{"compound": "Pt14MoV", "space_group": "Imm2", "method": "PET-OMat-S (machine-learned potential)", "shear modulus (Hill average) [GPa]": 50.51, "Young's modulus (Hill average) [GPa]": 141.5, "Poisson's ratio (Hill average)": 0.400, "longitudinal speed of sound in a polycrystal [km/s]": 3.972, "transverse speed of sound in a polycrystal [km/s]": 1.620, "elastic Debye temperature [K]": 218.9}
{"compound": "Ta2W3N5", "space_group": "Amm2", "method": "PET-OMat-S (machine-learned potential)", "shear modulus (Hill average) [GPa]": 164.0, "Young's modulus (Hill average) [GPa]": 425.6, "Poisson's ratio (Hill average)": 0.297, "longitudinal speed of sound in a polycrystal [km/s]": 6.079, "transverse speed of sound in a polycrystal [km/s]": 3.265, "elastic Debye temperature [K]": 493.9}
{"compound": "Co3Sn2Sb", "space_group": "P4/mmm", "method": "PET-OMat-S (machine-learned potential)", "shear modulus (Hill average) [GPa]": 12.75, "Young's modulus (Hill average) [GPa]": 36.68, "elastic constant C11 [GPa]": 129.2, "elastic constant C12 [GPa]": 88.25, "elastic constant C13 [GPa]": 82.63, "elastic constant C33 [GPa]": 127.9}
{"compound": "Ni8Pd4Co", "space_group": "C2/m", "method": "EAM (force field)", "shear modulus (Hill average) [GPa]": 52.47, "Young's modulus (Hill average) [GPa]": 141.2, "Poisson's ratio (Hill average)": 0.345, "longitudinal speed of sound in a polycrystal [km/s]": 4.737, "transverse speed of sound in a polycrystal [km/s]": 2.303, "elastic Debye temperature [K]": 333.6}
{"compound": "Zr4NiGaN2", "space_group": "P-6m2", "method": "PET-OMat-S (machine-learned potential)", "shear modulus (Hill average) [GPa]": 70.72, "Young's modulus (Hill average) [GPa]": 182.7, "elastic constant C11 [GPa]": 242.9, "elastic constant C12 [GPa]": 101.5, "elastic constant C13 [GPa]": 100.1, "elastic constant C33 [GPa]": 226.0}
{"compound": "Ga2In2BAs5", "space_group": "C2", "method": "PET-OMAD-S+D3(BJ) (machine-learned potential)", "shear modulus (Hill average) [GPa]": 34.18, "Young's modulus (Hill average) [GPa]": 88.63, "highest zone-centre vibration of the computed cell [cm⁻¹]": 536.7, "energy relative to the I-4m2 order [meV/atom]": -0.519, "Poisson's ratio (Hill average)": 0.296, "Vickers hardness (empirical estimate) [GPa]": 5.162}
{"compound": "ordered LiGaSe1.5Te0.5", "space_group": "C2", "system": "same cell size and shape as Li2Ga2S3Te", "method": "GGA-PBEsol", "shear modulus (Hill average) [GPa]": 13.90, "Young's modulus (Hill average) [GPa]": 38.61, "Poisson's ratio (Hill average)": 0.389, "longitudinal speed of sound in a polycrystal [km/s]": 3.939, "transverse speed of sound in a polycrystal [km/s]": 1.677}
{"compound": "Ca2SF2", "space_group": "P-3m1", "method": "DFT-LDA", "shear modulus (Hill average) [GPa]": 45.51, "Young's modulus (Hill average) [GPa]": 115.2, "elastic constant C11 [GPa]": 129.2, "elastic constant C12 [GPa]": 49.19, "elastic constant C13 [GPa]": 58.50}